Simulation summary

We ran RPBE//rev-vdW-DF2 on the reaction CoCp(CO)2* → CoCp(CO)* + CO* on Si-terminated CoSi2(111) precovered with 8.1 H per nm² (1.49 nm² surface supercell) (remark: the layer has a lower arrangement that the search missed) and found that its transition-state energy referenced to the vapor-phase reactant is 0.97 eV. When Cl2 adsorbed on fluorinated anatase TiO2(101), with 5.2 terminal F and 5.2 bridging F per nm² (not dissociated, surface concentration 0.86E14 cm-2) is calculated with r2SCAN+rVV10, the surface distortion energy is 0.01 eV, the adsorbate distortion energy is 0.00 eV, the E_int between the deformed adsorbate and surface is -0.27 eV, the ΔE_c,nl on adsorption (nonlocal dispersion term) is -0.17 eV, the ZPE change on adsorption is 0.01 eV and the largest harmonic wavenumber of the adsorbed species is 552 1/cm. When Al(acac)Cl adsorbed on Al/Cu-terminated θ-CuAl2(101) (acac: acetylacetonate) is calculated with rev-vdW-DF2 (remark: this method missed its lab check), the E_form (ref. Al(s), CH4(g), H2O(g), HCl(g), H2(g)) is 1.09 eV. When diffusion of magnesium in bulk rhodium is calculated with RPBE (remark: the same calculation in r2SCAN missed its lab check), the relative stability of substitutional Mg (energy above the lowest-energy Mg state there) is 0.00 eV and the relative energy of the substitutional Mg–vacancy pair on Rh sites, referenced to the most stable Mg state there is 1.64 eV. When a complex of sulfur replacing oxygen and the oxygen self-interstitial in beta-gallia (charge 0, at a 3-fold site of O, Cs symmetry, local vibrational mode: the only one, shared by the defect's O and S) is calculated with RPBE at r2SCAN's lattice (remark: its lab check passed, but had no case like this), the ω_harm is 1013 1/cm. When an O atom (bonded to 3 In and 1 Zn at 2.01 to 2.22 Å) in amorphous indium zinc oxide with an atomic In:Zn ratio of 5:1 (defect-free, melt-quenched sample 7) is calculated with LAK on r2SCAN geometries (remark: such values missed their lab check; a learned potential made the glass), the ¹⁷O quadrupole coupling C_Q (eQV_zz/h) is -1.78 MHz. We ran DD-r2SCAN on a complex of silicon replacing aluminum and a vacant oxygen site in rhombohedral lanthanum aluminum oxide (R-3c) (lowest formation energy configuration for each q) (remark: rough, as the host's stress is far from linear; not checked against measurements) and found that its relaxation volume in charge state +1 with the Fermi level at the valence band maximum is -4.9 Å^3, its relaxation volume in charge state +1 with the Fermi level at the conduction band minimum is -6.2 Å^3, its dE_f/dε_∥ ((001) biaxial strain, tension positive, charge state +1, E_F = E_VBM) is 120 meV/%, its rate of change of the formation energy with uniaxial-stress tensile strain along [100], q = +1, Fermi energy at the valence band edge, lowest value over orientations is -3 meV/% and its strain coefficient of the formation energy (tension positive) for uniaxial loading along [100] with free lateral relaxation, most positive over orientations, charge +1, Fermi level at E_V is 46 meV/%. When an O atom (bonded to 1 In, 1 Ga and 1 Zn; 2.92 Å from the defect) at an O vacancy holding one H (charge -1; as H on metal; the missing O was bonded to 2 In and 2 Zn; nearest metals In at 2.2 Å, In at 2.3 Å, Zn at 2.4 Å, Ga at 2.9 Å and Zn at 3.0 Å) in amorphous mixed oxide of indium, gallium and zinc in the atomic proportions 2:1:3 is calculated with HSE06 on r2SCAN geometries (remark: such values missed their lab check; a learned potential made the glass; it may ionize in a larger cell; metals trap two of the electrons, and in HSE06 such forms are almost never as stable as charge +1), the ¹⁷O quadrupole coupling C_Q (eQV_zz/h) is 5.00 MHz. We ran DFT-r2SCAN on the recoil ejection of O from the surface of rearranged form of fluorinated wurtzite ZnO(10-10), with F (kick 25° from the outward normal at a random open azimuth to the O atom, which has 3 O-Zn bonds to the surface and lies 1.73 Å below the highest atom, 1.34 nm² cell at 0 K) (remark: not checked against measurements) and found that its single-point removal energy of neutral O with no geometry optimization is 6.69 eV. We ran LAK on r2SCAN geometries on a Ga atom (bonded to 4 O; to 5 O without the defect; 3.93 Å from the defect) at interstitial H (charge -1; as a hydroxyl; nearest metals In at 2.6 Å, In at 2.7 Å, In at 2.7 Å, In at 2.8 Å and In at 2.9 Å) in amorphous In-Ga-Zn oxide (In:Ga:Zn = 2:3:1) (remark: such values missed their lab check; a learned potential made the glass; it may ionize in a larger cell; metals trap two of the electrons, and in HSE06 such forms are almost never as stable as charge +1; includes a lasting rearrangement of the glass) and found that its ⁷¹Ga quadrupole coupling constant (C_Q) is 25.5 MHz. We ran rev-vdW-DF2 on the reaction Ru(chd)(CO)3* → Ru(CO)3* + chd* on Al-terminated RuAl(100) precovered with 14.9 Al per nm² (1.61 nm² cell, chd: 1,3-cyclohexadiene) (remark: this method missed its lab check on clean surfaces' barriers; the layer is metastable; the clean surface's value is doubtful; DFT didn't follow the whole path; it binds differently on the clean surface) and found that its transition-state energy relative to that on the clean surface, both referenced to the gas phase is -0.24 eV. We ran HSE06 on r2SCAN geometries on an O atom (bonded to 2 In and 1 Ga; 3.54 Å from the defect) at interstitial H (charge +1; as a hydroxyl; nearest metals In at 2.7 Å, In at 2.8 Å, In at 3.0 Å, Ga at 3.2 Å and Ga at 3.3 Å) in a-InGaZnO4 at a low density of 5.53 g/cm³ (remark: such values missed their lab check; a learned potential made the glass; includes a lasting rearrangement of the glass) and found that its ¹⁷O quadrupole coupling C_Q (eQV_zz/h) is 4.31 MHz. We ran DFT-PBEsol on cation-codoped polar orthorhombic HfO2 containing Y (6.25% of cation sites) and Mo (3.12% of cation sites) (unstressed, a single quasi-random Hf29Y2MoO64 supercell, uniform P reversal in which polar and spacer layers trade places) (remark: not checked against measurements; another path to the same state is lower) and found that its polarization switching barrier is 80.1 meV per formula unit. When a 5-atom Fe cluster on bare GaAs(110) is calculated with r2SCAN+rVV10 (remark: this method missed its lab check; reactions weren't searched for, so a lower one may exist), the relative energy of the surface-bond-cleaving geometry versus the lowest-lying intact geometry is -1.85 eV. We ran PBEsol ΔSCF on r2SCAN+rVV10 geometries on a Zr atom (bonded to 4 Cl, and to 2 O of the surface) of intact adsorbed ZrCl4 on bare amorphous Al2O3 (coverage 0.90 per nm²) (remark: not checked against measurements; one small patch, and a learned potential made the glass; at best metastable, as a reacted form is lower; less sure for a transition metal in a compound) and found that its ΔBE(Zr 3d5/2) vs. gas-phase ZrCl4 (reference Zr bonded to 4 Cl) is -0.99 eV. When Ru substituting for Si at the coincidence interface of C54 TiSi2(001) with Ti-terminated TiN(111) (one solute atom per 1.38 nm², matched at 7:19 surface cells, rotated by 4.2°, TiN strained by -3.1% and -3.6%, with a the shortest axis and c the longest) is calculated with DFT-PBEsol (remark: not checked against measurements; an idealized interface, with no sites tried inside the TiN; may depend strongly on the coverage; the host has moments that may be an artifact; the interface was relaxed in a higher electronic state; the solute relaxes over 1 Å off that site), the solute binding energy at the most stable site relative to a substitutional site in bulk TiSi2, negative if bound is -1.91 eV. We ran harmonic transition-state theory on RPBE//rev-vdW-DF2 on the dissociation of adsorbed IrCl3 into adsorbed IrCl2 and Cl on CH3-precovered Ir(111) (7.8 CH3 per nm²) (1.03 nm² surface supercell) (remark: may be too fast, as any rise to the separated fragments isn't counted) and found that its log10(reaction probability per collision from the gas) at 300 °C, site blocking by the layer ignored is -16.2. We ran RPBE//rev-vdW-DF2 on the reaction Hf(NH2)Cp2Cl* → HfCp2(NH)Cl* + H* on Hf/N-terminated HfN(100) (remark: this method puts whole depositions too far uphill) and found that its reaction energy for separately adsorbed reactants and products is -0.30 eV. When the aqueous conversion of [Au(C10H13N2O8)(OH)]⁻ (distorted square pyramidal, singlet, ligand bound by 2 amine N and 2 carboxyl O, protonated at carboxyl O) to [Au(C10H12N2O8)]⁻ (square planar, singlet, ligand bound by 2 amine N and 2 carboxyl O) (balanced by liquid water; ligand, in any protonation state: ethylenediaminetetraacetate) is calculated with r2SCAN-D4/SMD//B3LYP-D4 with no outer waters (remark: not checked against measurements), the standard Gibbs free energy change at 25 °C is -7.5 kJ mol⁻¹. We ran DFT-r2SCAN on a Zn atom (neighbours O at 1.94, 2.06 and 2.13 Å; H at 1.61 Å; nearest metal Zn at 2.83 Å; 1.61 Å from the defect) at an O vacancy with one H 2.1 Å away (charge -1; as H on metal; the missing O was bonded to 2 Ga and 1 Zn; the metals nearest to the vacant site are Ga at 1.6 Å, Zn at 1.9 Å, Ga at 1.9 Å, Ga at 2.7 Å and Zn at 3.4 Å) in amorphous mixed oxide of indium, gallium and zinc in the atomic proportions 2:1:1 (remark: not checked against measurements; a learned potential made the glass; it may ionize in a larger cell; metals trap two of the electrons, and in HSE06 such forms are almost never as stable as charge +1; without the cell's charged background, about 0.2 eV higher per unit of positive charge; with the core hole its sign may differ) and found that its Zn 1s BE shift (initial state only) vs. mean Zn BE of the defect-free film is 0.94 eV and its initial-state Zn 1s core-level binding energy shift relative to the same atom in the defect-free structure is 0.78 eV. We ran r2SCAN ΔSCF on r2SCAN+rVV10 geometries on an N atom (in C6H18N3Sn; bonded to 2 C and Sn; one of 3 alike) of the adsorbed product of the step O-H* + Sn(NMe2)4 → O-Sn(NMe2)3* + HNMe2 on Si(100)-(2×1) with one OH and one H coadsorbed on each dimer in a non-alternating arrangement along the row (surface coverage 0.85 nm⁻²) (remark: not checked against measurements; the surface is metastable, as it has a lower form; the product may have lower forms) and found that its N 1s BE shift vs. N bonded to 2 C and Sn in Sn(NMe2)4(g) is -0.14 eV, its initial-state term of the nitrogen 1s core-level shift (CLS), taking nitrogen bonded to 2 C and Sn in an isolated Sn[N(CH₃)₂]₄ molecule as zero is 0.92 eV and its final-state effect in the N 1s core-level binding energy shift with respect to N coordinated to 2 C and Sn in gas-phase TDMASn is -1.06 eV. We ran harmonic transition-state theory on RPBE//rev-vdW-DF2 on Si3H8* → SiH3SiH2* + SiH3* on tetragonal MoSi2(112) (Si-terminated) with 14.5 F/nm² preadsorbed (1.24 nm² surface supercell) (remark: the surface itself rearranges; the layer rearranges into a lower form than its reference; the layer has a lower arrangement that the search missed; counts from the reactant's rearranged layer; may include a further rebuilding of the surface; no saddle, and the path may rise further; the reactant is unbound in this method, so this means little) and found that its log10 of the forward rate coefficient in s⁻¹ at 200 °C is -11.8, its log10 of the forward rate coefficient in s⁻¹ at 300 °C is -7.2 and its log10 of the forward rate coefficient in s⁻¹ at 400 °C is -4.0. When a surface Cu atom (bonded to 8 Cu, and to Cl of the adsorbate; 0.1 Å above the adsorbate-free surface's top heavy atom; one of 3 alike) beside reacted SiHCl3 (split into Cl2HSi (on Cu) and Cl (on Cu)) on pristine copper (100) substrate (surface coverage 0.99 nm⁻²) is calculated with r2SCAN ΔSCF on r2SCAN+rVV10 geometries (remark: its lab check passed, but had no case like this; other products may be lower), the Cu 2p3/2 core-level binding energy relative to E_F (calibrated against one experimental peak) is 932.50 eV, the Cu 2p3/2 binding energy shift relative to the substrate peak is -0.31 eV, the Cu 2p3/2 initial-state shift vs. the substrate line is -0.59 eV and the Cu 2p3/2 core-level shift from the substrate line (final-state part only) is 0.28 eV. We ran rev-vdW-DF2 on the AlH(CH3)2 adsorbate on the Al/Sc-terminated Al3Sc(111) slab with a pre-existing Sc adlayer of 10.3 atoms nm⁻² (1.16 nm² surface supercell) (remark: the program warned about an electronic state; it may split as it lands) and found that its nearest surface Sc distance from adsorbate Al is 2.76 Å, its nearest surface Sc distance from adsorbate C is 2.40 Å, its nearest surface Sc distance from adsorbate H is 2.05 Å, its intra-adsorbate Al–C bond length is 2.09 Å and its intra-adsorbate Al–H bond length is 1.72 Å. When Lu-for-W substitution in a freestanding 2H-phase WSe2 monolayer is calculated with DFT-HSE06 (remark: such sites, shapes and spins missed their lab check), the nearest-neighbor distance of the Lu atom (to Se) in the +1 charge state is 2.67 Å, the Lu Bader charge, charge state +1 is 1.72 e, the nearest-neighbor distance of the Lu atom (to Se) in the 0 charge state is 2.69 Å, the Lu Bader charge, charge state 0 is 1.71 e, the nearest-neighbor distance of the Lu atom (to Se) in the -1 charge state is 2.68 Å and the Lu Bader charge, charge state -1 is 1.70 e. We ran DFT-HSE06 on a complex of tin replacing gallium and an interstitial fluorine atom in gallium(III) nitride (GaN) (charge +1, spin 1/2, about C1 symmetry, nucleus: F with 1 Ga at 1.90 Å, 1 N at 2.16 Å and 1 Sn at 2.23 Å, part of the defect, 2.16 Å from the atom with the most spin) (remark: in a test radical the isotropic part was over 25% off the all-electron value) and found that its principal value of A(¹⁹F) with the smallest magnitude is 207 MHz, its ¹⁹F hyperfine A-tensor eigenvalue with the second-largest absolute value is 209 MHz, its largest-magnitude ¹⁹F HFC tensor principal component is 559 MHz and its core spin-polarization component of the ¹⁹F isotropic HFCC is -75.1 MHz. When a surface Hf atom (bonded to 5 O and N, and to O of the adsorbate; 1.2 Å below the adsorbate-free surface's top heavy atom) beside intact adsorbed HCOOH on aminated (001) surface of monoclinic HfO2 with 3.8 bridging NH2 and 3.8 bridging OH groups per nm² (surface coverage 0.95 nm⁻²) is calculated with r2SCAN+rVV10 (remark: the surface is metastable, as it has a lower form; at best metastable, as a reacted form is lower), the minimum bond distance r_min(Hf–O) is 1.98 Å, the longest Hf–O bond length is 2.24 Å, the Hf-N bond distance is 2.22 Å and the Hf–O(ads) bond length is 2.38 Å. When a complex of magnesium replacing zirconium and nitrogen replacing oxygen in monoclinic zirconium oxide (P2_1/c) (charge +2, spin 1/2, on the O site with 3 Zr at a mean 2.09 Å, about C1 symmetry, nucleus: N with 2 O at 1.31 to 1.36 Å, 1 Mg at 2.03 Å and 1 Zr at 2.63 Å, part of the defect and with the most spin) is calculated with DFT-HSE06, the ¹⁴N isotropic hyperfine coupling constant is 28.6 MHz, the ¹⁴N dipolar HFCC A_dip (A∥ = A_iso + 2A_dip) is 34.1 MHz, the ¹⁴N quadrupole coupling constant e²qQ/h is 4.80 MHz, the nuclear quadrupole coupling asymmetry η is 0.26, the atomic spin population (Voronoi partitioning) is 0.555 electrons and the N_s↑ − N_s↓ in the atom's PAW sphere is 0.017 electrons. We ran rev-vdW-DF2 on the band of the C-C stretch of CH bonded to two C and Ru (the 3rd highest in wavenumber of 5 such; one mode per cell) at the reacting site after the step RuCp2 → Ru(C5H5)* + C5H5* on pristine Ru(0001) slab (1.0 nm² supercell) (remark: such values missed their lab check in r2SCAN+rVV10; the product may have lower forms) and found that its harmonic vibrational wavenumber ν̃ is 1103 1/cm. We ran HSE06 on r2SCAN geometries on an O atom (bonded to 2 Ga and 1 Zn; 2.62 Å from the defect) at an O vacancy holding one H (charge -1; as H on metal; the missing O was bonded to 2 Ga and 2 Zn; nearest metals Ga at 1.8 Å, Zn at 2.1 Å, Zn at 2.1 Å, Ga at 2.4 Å and Ga at 3.3 Å) in amorphous gallium zinc oxide with an atomic Ga:Zn ratio of 2:1 (remark: such values missed their lab check; a learned potential made the glass; metals trap two of the electrons; includes a lasting rearrangement of the glass) and found that its ¹⁷O quadrupole coupling C_Q (eQV_zz/h) is 4.96 MHz. We ran ωB97M-V/SMD//B3LYP-D4 on the aqueous oxidation of the Cd-S bond of Cd(OH)(H2O)2-SH (a cluster model of CdS) by H2O2 (3 further explicit waters, etchant at 1 mol/L, multistep oxidation) (remark: this method missed its lab check; the change with temperature is unreliable; probably too high, as this functional overestimates saddles with a long O-O bond; the metal has fewer neighbors than in many solids, so may react far more easily than its film; the metal may hold too few waters; ωB97M-V's barriers on metals are below measured ones) and found that its free energy of activation ΔG_act (80 °C, max. rise from reactants or any prior minimum) is 132.4 kJ mol⁻¹ and its log10 of the Eyring rate constant per bond (s⁻¹) at 80 °C and 1 M etchant is -6.7. We ran rev-vdW-DF2 on the reaction 6 HfN(s) + N2H4(g) → 2 Hf3N4(s) + 2 H2(g) (remark: not checked against measurements) and found that its E_elec(products) − E_elec(reactants) is -2.04 eV, its Gibbs reaction energy at 200 °C, all gases at 1 bar each is -2.77 eV, its Gibbs reaction energy at 300 °C, all gases at 1 bar each is -2.83 eV and its Gibbs reaction energy at 400 °C, all gases at 1 bar each is -2.89 eV.